r2SCANh predicts that Li$_{27}$Mg$_6$Mn$_5$N$_{22}$ [P1, No. 1] (remark: the magnetic order is undecided) has a lowest energy among non-FM spin configurations, referenced to FM of 5 meV per magnetic atom.
r2SCAN+U gives CaYNiFeO6 [Pc] a lowest energy among non-FM spin configurations, referenced to FM of 54 meV per magnetic atom.
r2SCAN+U predicts that Fe$_2$MoO$_6$ [R3m, No. 160] has a lowest energy among non-FM spin configurations, referenced to FM of -196.1 meV per magnetic atom.
r2SCAN+U gives NbVF$_6$ [P-1, No. 2] a lowest energy among non-FM spin configurations, referenced to FM of 7 meV per magnetic atom.
DFT-r2SCAN gives Mn$_6$WO$_{12}$ [R-3, No. 148] a lowest energy among non-FM spin configurations, referenced to FM of -4.2 meV per magnetic atom.
DFT-r2SCAN predicts that ScMgMn$_2$Ge$_2$ [P4mm, No. 99] has a lowest energy among non-FM spin configurations, referenced to FM of -79 meV per magnetic atom.
DFT-r2SCAN gives CaTiSe$_2$ [R-3m, No. 166] a lowest energy among non-FM spin configurations, referenced to FM of -66 meV per magnetic atom.
DFT-r2SCAN gives Ni2In-type MnNiGe a lowest energy among non-FM spin configurations, referenced to FM of -17 meV per magnetic atom.
r2SCAN+U gives Y$_2$AgNiO$_5$ [Immm, No. 71] a lowest energy among non-FM spin configurations, referenced to FM of -14 meV per magnetic atom.
r2SCAN+rVV10 gives vanadium diselenide [Pa-3, No. 205] a lowest energy among non-FM spin configurations, referenced to FM of 16 meV per magnetic atom.
r2SCAN+U predicts that MnFeBO4 [Pnma, orthorhombic] has a lowest energy among non-FM spin configurations, referenced to FM of -107 meV per magnetic atom.
r2SCAN+rVV10 predicts that K$_3$Mn$_5$Al$_2$TiO$_{16}$ [P1, No. 1] (remark: the magnetic order is undecided) has a lowest energy among non-FM spin configurations, referenced to FM of -21 meV per magnetic atom.
DFT-r2SCAN gives Ca$_3$CrO$_4$ [Pmmm, No. 47] a lowest energy among non-FM spin configurations, referenced to FM of -322 meV per magnetic atom.
r2SCAN+rVV10 gives CrSeI [P3m1] (remark: the magnetic order is undecided) a lowest energy among non-FM spin configurations, referenced to FM of 1 meV per magnetic atom.
r2SCAN+rVV10 gives IrWO$_5$ [P-1, No. 2] (remark: the magnetic order is undecided) a lowest energy among non-FM spin configurations, referenced to FM of 0.0 meV per magnetic atom.
DFT-r2SCAN predicts that CrHf$_3$N$_5$ [Cm, No. 8] has a lowest energy among non-FM spin configurations, referenced to FM of -7 meV per magnetic atom.
r2SCAN+U predicts that Na$_2$WTcO$_6$ [P2$_1$/c, No. 14] has a lowest energy among non-FM spin configurations, referenced to FM of -148 meV per magnetic atom.
DFT-r2SCAN predicts that Li2Mn2GaTe5 [P1] has a lowest energy among non-FM spin configurations, referenced to FM of 32 meV per magnetic atom.
DFT-r2SCAN gives Ca$_2$Mg$_3$CdNiS$_7$ [R3m, No. 160] a lowest energy among non-FM spin configurations, referenced to FM of -8 meV per magnetic atom.
DFT-r2SCAN predicts that SrLa$_2$NiTe$_5$ [P2$_1$/m, No. 11] has a lowest energy among non-FM spin configurations, referenced to FM of 46 meV per magnetic atom.
DFT-r2SCAN gives Ba4MnFeTa2O12 [P42/mmc] a lowest energy among non-FM spin configurations, referenced to FM of -52 meV per magnetic atom.
r2SCAN+U gives CuCoO$_2$ [C2/m, No. 12] a lowest energy among non-FM spin configurations, referenced to FM of -87 meV per magnetic atom.
DFT-r2SCAN gives NdVSbO [P4/nmm, No. 129] (remark: 4f moments left out) a lowest energy among non-FM spin configurations, referenced to FM of -115 meV per magnetic atom.
r2SCAN+rVV10 gives FeCoRhSbAs$_4$ [Cc, No. 9] a lowest energy among non-FM spin configurations, referenced to FM of -63 meV per magnetic atom.
DFT-r2SCAN gives ordered HfZrMn$_3$In$_{0.5}$Ga$_{0.5}$ [P-3m1, No. 164] a lowest energy among non-FM spin configurations, referenced to FM of -26 meV per magnetic atom.
DFT-r2SCAN gives Cr$_2$CN [P6$_3$/mmc, No. 194] a lowest energy among non-FM spin configurations, referenced to FM of -149 meV per magnetic atom.
r2SCAN+U gives Fe$_3$V$_2$O$_8$ [Cmc2$_1$, No. 36] a lowest energy among non-FM spin configurations, referenced to FM of -82 meV per magnetic atom.
r2SCAN+U gives barium cuprate [Pnma, No. 62] a lowest energy among non-FM spin configurations, referenced to FM of -3 meV per magnetic atom.
r2SCAN+U predicts that FeMoO3 (iron molybdenum oxide) [C2/m, monoclinic] has a lowest energy among non-FM spin configurations, referenced to FM of -223 meV per magnetic atom.
DFT-r2SCAN predicts that Au$_2$RuO$_6$ [C2/m, No. 12] has a lowest energy among non-FM spin configurations, referenced to FM of -15 meV per magnetic atom.
DFT-r2SCAN gives TiIn2Sn [P2/m] a lowest energy among non-FM spin configurations, referenced to FM of -20 meV per magnetic atom.
DFT-r2SCAN gives Sr$_3$Fe$_2$B$_4$C$_4$AsP [Aea2, No. 41] a lowest energy among non-FM spin configurations, referenced to FM of -278 meV per magnetic atom.